Simulation summary

Q: What does RPBE//rev-vdW-DF2 give for the reaction Ru(PhEt)(chd)* → Ru(chd)* + PhEt* on Ru(10-11) (PhEt: ethylbenzene, chd: 1,3-cyclohexadiene) (remark: the path may rise further; only an estimate, as no saddle converged)?
A: The transition-state energy relative to the adsorbed reactant is 1.13 eV and the TS energy vs. gas-phase reactant is 1.08 eV.

Q: What does one-shot HSE06 on r2SCAN+rVV10 orbitals and geometries give for a free-standing (011) film of 8 cation layers cut from polar orthorhombic (Pca21) HfO2 (polar axis c, with 1 H2O taken up on each face per 37 Å² cell) (remark: this method missed its lab check; sensitive to the arrangement of H; the k-mesh can miss a band edge)?
A: The bulk-based ionization potential (IP) of the positive polar face is 6.58 eV and the bulk-referenced IP on the negative side of the polarization is 8.98 eV.

Task: estimate the r2SCAN+rVV10 result for Hf-doped layered hexagonal AlN with charge-compensating cation vacancies (Hf on 12.5%, vacancies on 4.17% of cation sites), layers held flat (stress-free, Al40Hf6N48 SQS supercell, one configuration) (remark: not checked against measurements).
Answer: lattice constant a 3.345 Å and unit-cell parameter c 4.237 Å

Task: estimate the RPBE + dilute-defect thermodynamics result for interstitial Al in Al8Mo3 (C2/m) (in an open site, not as a dumbbell, lowest such form found, cell with β = 101°) (remark: not checked against measurements).
Answer: apparent defect formation energy at 300 °C, stoichiometric composition 3.64 eV, Arrhenius formation energy at 300 °C in Al-rich material (0.2 at.% excess Al) 3.13 eV and Arrhenius formation energy at 300 °C in Mo-rich material (0.2 at.% excess Mo) 4.08 eV

Task: estimate the rev-vdW-DF2 result for the reaction CH2CHO* → CH2CH* + O* on Mo(110) (remark: this method missed its lab check).
Answer: transition-state energy relative to the adsorbed reactant 0.55 eV

Q: What does rev-vdW-DF2 give for cyclo[C(CH3)(SiCl)CHCHCHCH] adsorbed on Sc/Si-terminated ScSi(010) (axes c < a < b) (remark: some starts fell apart, so it may be short-lived)?
A: The intramolecular C–Si bond length of the adsorbed species is 1.97 Å, the intramolecular Si–Cl bond length of the adsorbed species is 2.29 Å and the intramolecular C–H bond length of the adsorbed species is 1.16 Å.

Q: What does B2GP-PLYP-D3(BJ)//ωB97X-D3(BJ) give for gaseous IrCp(CO)(CNMe) (name: carbonyl(cyclopentadienyl)(methyl isocyanide)iridium) (remark: not checked against measurements; the ion is at best metastable)?
A: The anion VDE is 1.07 eV.

Task: estimate the r2SCAN+rVV10 result for anatase TiO2 with 1 Hf for Ti in 8 formula units ((101) film at +2% biaxial strain, space group P1) (remark: not checked against measurements).
Answer: O weight at the valence band maximum (VBM) 0.96 and Ti contribution to the conduction band minimum 0.97

Task: estimate the PBE0-D3(BJ) result for gaseous SiMe3(CH2Ph).
Answer: permanent dipole moment 0.72 D, orbital energy of the HOMO -6.58 eV, calculated HOMO-LUMO energy gap 6.32 eV, zero-point vibrational energy 603.3 kJ/mol, S°_298 466 J/(mol K) and harmonic vibrational frequency of the most intense IR band 872 cm⁻¹

Q: What does ωB97M(2)//PBE0-D3(BJ) give for the gas-phase reaction NiCl2 + SiH4 → NiHCl + SiH3Cl (remark: not checked against measurements; the saddle lies below the separated products; oxidative addition wasn't searched)?
A: The one-step barrier height in enthalpy at 298 K with respect to the free reactants is 55.3 kJ/mol.

Q: What does r²SCAN give for an O atom (bonded to 3 In and 1 Zn; 2.61 Å from the defect) at an O vacancy holding two H (charge 0; as two H on metals; the missing O was bonded to 2 In, 1 Ga and 1 Zn; nearest metals Ga at 2.1 Å, In at 2.2 Å, Zn at 2.3 Å, In at 2.5 Å and Zn at 3.2 Å) in InGaZnO4 in the amorphous phase (remark: not checked against measurements; a learned potential made the glass; with the core hole its sign may differ)?
A: The initial-state O 1s core-level shift (CLS) from the mean O binding energy in the defect-free film is 0.28 eV and the defect-induced initial-state shift in the O 1s binding energy of the same atom is 0.17 eV.

Q: What does RPBE//r2SCAN+rVV10 give for the reaction SiHCl* → Si* + HCl(g) (elimination from an adsorbed fragment; the group's Cl leaves with one of its own H atoms) bridging neighbouring atoms of two dimers in one row (Si and Si) on otherwise clean Si(001)-2×1 (2.36 nm² cell) (remark: not checked against measurements; a state with two lone dangling bonds may have a lower, spin-polarized form; the products lie above the transition state; the saddle covers only part of the step)?
A: The activation energy barrier (Ea) is 1.04 eV and the Ea,overall incl. desorption (largest energy increase from any state to a later one) is 1.64 eV.

Q: What does transition-state theory on rev-vdW-DF2//r2SCAN+rVV10 give for the etch step (*Ge)(*GeH)(*Si)SiF + HF(g) → (*GeH)(*Si)SiF2 + *GeH (HF breaking the Si-Ge back bond) on Si0.5Ge0.5(100)-(2×1), with one H on each dimer atom (at the Si that starts bonded to F at 1.61, Si at 2.36, Ge at 2.39 and Ge at 2.46 Å, whose 2.39 Å bond breaks, 1.22 nm² cell) (remark: r2SCAN+rVV10 missed its lab check on barriers; one random arrangement of the alloy)?
A: The base-10 logarithm of the reaction rate in s⁻¹ per unoccupied site, starting from the gaseous reactant at 1 Torr and 25 °C is -13.4, the base-10 logarithm of the reaction rate in s⁻¹ per unoccupied site, starting from the gaseous reactant at 1 Torr and 250 °C is -6.4, the base-10 logarithm of the reaction rate in s⁻¹ per unoccupied site, starting from the gaseous reactant at 1 Torr and 600 °C is -2.6, the common logarithm of the rate coefficient in s⁻¹ for crossing the barrier from the adsorbed state at 25 °C is -9.4, the common logarithm of the rate coefficient in s⁻¹ for crossing the barrier from the adsorbed state at 250 °C is -0.1 and the common logarithm of the rate coefficient in s⁻¹ for crossing the barrier from the adsorbed state at 600 °C is 4.8.

Q: What does HISS give for oxygen vacancy (V_O) in the vicinity of the Al2O3/Al0.25Ga0.75N(0001) interface (Al2O3/Al0.25Ga0.75N interface #2 (N-polar, (000-1)), 2.9 Å on the amorphous Al2O3 side, bonded to 3 Al) (remark: one site in one model; a metastable level in HSE06; includes a wider rearrangement of the stack; a lower structure may be missing; the same calculation in HSE06 missed its lab check)?
A: The thermodynamic charge-state transition energy (+2/+1) from the valence band top of Al0.25Ga0.75N is 2.72 eV.

Task: estimate the PBEsol on r2SCAN geometries result for Mn migration by the vacancy mechanism in RuAl (Pm-3m) (on Ru's site, paired with a vacancy of Ru) (remark: not checked against measurements).
Answer: vacancy–solute binding energy, positive for attraction 0.05 eV

Q: What does r2SCAN on r2SCAN+rVV10 geometries give for one H2 molecule in Al2O3 glass (at the migration bottleneck of one glass model, inside a ring with 4 Al and 4 O members, centred 1.88 Å from the nearest atom before gas insertion, tightest contact 1.99 Å from guest H to host O) (remark: not checked against measurements; a learned potential made the glass)?
A: The percolation barrier for permeation through the glass, measured from the free gas is 2.14 eV and the diffusion energy barrier ΔE_diff (top of the easiest pathway through the glass, with the lowest-energy site as zero) is 1.84 eV.

Q: What does HSE06 on r2SCAN+rVV10 geometries give for Pca2₁ Hf0.5Zr0.5O2 with 6.25% Ti on the cation sites ((001) film, +1% biaxial strain, Hf15Zr15Ti2O64 SQS cell, homogeneous polarization switching with polar and spacer layers interchanged)?
A: The calculated electronic band gap (at the transition state) is 4.36 eV.

Task: estimate the scalar-relativistic Hartree-Fock result for an isolated pair of neutral Ge and In atoms (lowest electronic state found, relative to the separate atoms) (remark: not checked against measurements; the basis may hold a barely bound electron too tightly).
Answer: energy relative to the separated atoms at R = 0.45 Å 3233.5 eV

Q: What does HSE give for substitutional Cl on the O site in amorphous In-Ga-O (In:Ga = 1:1) (O site, d(O–Ga) = 1.88, 1.90 Å and d(O–In) = 2.18 Å in the pristine structure, EF = E_CBM, chemical potentials from ½Cl2 and ½O2) (remark: a learned potential made the glass; not checked against measurements; one site in one model; may include the glass's own relaxation)?
A: The charged-state formation energy (q = +1) is 2.42 eV and the charged-state formation energy (q = -1) is 4.01 eV.

Q: What does LC-ωPBE-D3(BJ)/SMD//B3LYP-D4 give for the aqueous cleavage of the Si-N bond of Si(NH2)3-NH2 (a cluster model of silicon nitride) by acetic acid (microsolvated by 3 extra waters, 1 mol/L etchant, associative route) (remark: this method missed its lab check; ωB97M-V's Si-N barriers are far below those from measured etch rates)?
A: The maximum Gibbs energy rise from the reactants or any minimum to a later transition state at 25 °C is 22.8 kJ/mol and the decadic logarithm of the Eyring–Polanyi rate per bond in s⁻¹ at 25 °C with etchant at 1 mol dm⁻³ is 8.8.

Q: What does PBEsol on rescaled r2SCAN geometries give for a freestanding nanowire (growth direction [110], diameter 0.55 nm) of RuSi (Pm-3m) (8 atoms/cell, cell formula Ru4Si4) (remark: this method missed its lab check on elements' work functions)?
A: The work function is 4.42 eV.

Task: estimate the RPBE//r2SCAN+rVV10 result for the reaction H* → H(g) (desorption of a radical) at a surface In atom on InP (110) surface, otherwise clean (with a bare neighbouring P atom, 1.47 nm² surface cell) (remark: not checked against measurements).
Answer: E_desorption 1.16 eV

Q: What does HSE06 on r2SCAN geometries give for an O atom (of a hydroxyl; neighbours Zn at 1.99 Å (which has 4 O), In at 2.12 Å (6 O), In at 2.55 Å (6 O); H at 0.985 Å; 0.98 Å from the defect) at interstitial H (charge +1; as a hydroxyl; nearest metals Zn at 2.5 Å, Zn at 2.7 Å, Ga at 2.8 Å, In at 2.8 Å and In at 2.9 Å) in amorphous In-Ga-Zn-O (In:Ga:Zn = 2:2:1) (remark: such values missed their lab check; a learned potential made the glass)?
A: The nuclear quadrupole coupling constant C_Q of ¹⁷O is -5.54 MHz and the quadrupolar asymmetry is 0.51.

Q: What does r2SCAN+rVV10//rev-vdW-DF2 give for Al(C2H5)* on Al/Ni-terminated NiAl(110) (remark: the same calculation in rev-vdW-DF2 missed its lab check)?
A: The E_f [reference phases: Al(s), CH4(g), H2(g)] is 0.45 eV.